Q: What does r²SCAN+rVV10 give for K3Na2In4I9 [I4/mmm]?
A: The volume per atom is 40.0 Å3/atom.

Task: estimate the DFT-r2SCAN result for the (11-20) Al₆Be₃Co₂Th surface [P6/mmm] (spin polarization neglected).
Answer: workfunction 3.97 eV

Task: estimate the DFT-r2SCAN result for the (051) Ga₂Pt₃Si₄ surface [Imm2].
Answer: E_surf 1.12 J m-2

Task: estimate the DFT-HSE06 result for MgS₃TeZn₃ [P3m1].
Answer: computed E_g^dir 1.50 eV and computed SOC-corrected band gap 1.18 eV

Task: estimate the DFT-r2SCAN result for Li₂S₃Te [P2₁/c].
Answer: net magnetic moment μ 0.00 Bohr magnetons per atom

Task: estimate the r²SCAN+D4 result for As₄S₃₀ [P1].
Answer: volume per atom 27.7 Å3/atom

Q: What does r²SCAN+rVV10 give for KLiSiB3 [R-3m]?
A: The calculated density is 1.83 g/cc, the energy above the convex hull of competing phases is 56 meV atom⁻¹ and the energy of cohesion is 4.53 eV/atom.

Task: estimate the a learned potential, on a structure that the potential relaxed and DFT didn't result for Ba2PtAu2Zn [P-3m1].
Answer: volume after relaxation with a machine-learning interatomic potential instead of DFT 26.43 Å3/atom, MLFF formation energy E_form of the MLFF-optimised structure without DFT re-optimisation -0.615 eV/atom and machine-learned force field energy above the hull of competing phases (MLFF-optimised geometry, not optimised by DFT) 46 meV atom⁻¹

Q: What does DFT-r2SCAN give for Hf4GaPb2N2 [P63/mmc]?
A: The calculated density is 12.06 g/cc, the energy of cohesion is 5.79 eV/atom and the DOS at E_F is 0.374 per eV per atom.

Task: estimate the DFT-r2SCAN result for Nb₄S₃SeSi [I4/mcm].
Answer: enthalpy of formation -1.04 eV/atom

Task: estimate the DFT-HSE06 result for PdS₂ (palladium disulfide) [Pbca].
Answer: computed E_g^dir 1.81 eV

Q: What does DFT-r2SCAN give for Ta₂W₅ [C2/m]?
A: The volume per atom is 16.4 Å3/atom.

Q: What does DFT-HSE06 give for Ni₄Sn₄Th₃Zr [P-43m]?
A: The computed VBM–CBM gap is 0.33 eV.

Task: estimate the DFT-r2SCAN result for the (100) surface of KBa7In4Nb4O24 [P-43m].
Answer: E_surf 1.05 J m-2

Q: What does DFT-r2SCAN give for Ga₂Sr₇Te₈ [R-3m]?
A: The enthalpy of formation is -1.61 eV/atom.

Q: What does DFT-r2SCAN give for Ca6MgCu22 [Fm-3m]?
A: The B_0 is 75 GPa.

Task: estimate the DFT-r2SCAN result for the (011) surface of Sr5GaO2 [Cmmm].
Answer: E_surf 0.51 J m-2

Task: estimate the r²SCAN+U result for Fe₂(SeO₄)₃ (ferric selenate) [R-3].
Answer: computed VBM–CBM gap 2.83 eV

Task: estimate the r²SCAN+U result for Co7Te3O20 [P2/m].
Answer: calculated density 6.41 g/cc, energy above the convex hull of competing phases 12 meV atom⁻¹ and DOS at E_F 0.04 per eV per atom

Task: estimate the DFT-r2SCAN result for OsIr [P-3m1].
Answer: B_0 398 GPa

Task: estimate the DFT-r2SCAN result for FO₄₇Si₂₃Tc [P1].
Answer: enthalpy of formation -2.92 eV/atom

Q: What does DFT-r2SCAN give for the (110) Ba₆O₁₈Sc₂Te₃ surface [Immm]?
A: The E_surf is 0.98 J m-2.

Q: What does DFT-r2SCAN give for As₇Be₈EuNa₇O₃₂Si [I-4]?
A: The enthalpy of formation is -2.21 eV/atom.

Task: estimate the DFT-r2SCAN result for LiTi2N3 [P-3m1].
Answer: volume per atom 9.6 Å3/atom

Q: What does DFT-r2SCAN give for Rh5IrSe8 [P2]?
A: The B_0 is 135 GPa.

Task: estimate the RPBE result for the (110) D03 Fe₃Ge surface (slab: large).
Answer: N adsorption energy (RPBE) -0.68 eV, O adsorption energy (RPBE) -0.55 eV and RPBE adsorption energy of N relative to that of O -0.13 eV

Task: estimate the r²SCAN+rVV10 result for Li2Pd2In [P-3m1].
Answer: computed VBM–CBM gap 0.00 eV

Q: What does DFT-r2SCAN give for the (0001) Al₂Hf₂Ir₃LiRu₂SiZr surface [P3m1] (remark: may be polar)?
A: The E_surf is 1.41 J m-2.

Task: estimate the an optimally tuned hybrid (PBE-based) result for AsInTeZn [Pmn2₁].
Answer: short-range HFX fraction α_SR (tuned) 31.8 % and spread of the WF selected for tuning 3.43 Å²

Q: What does DFT-r2SCAN give for the (211) surface of C15 ZrZn2 [Fd-3m]?
A: The workfunction is 3.97 eV.

Q: What does r²SCAN+rVV10 give for GeMg₂N₄Sn [Pmn2₁]?
A: The volume per atom is 12.7 Å3/atom.

Task: estimate the DFT-HSE06 result for scheelite SrWO4 [I41/a].
Answer: computed VBM–CBM gap 6.18 eV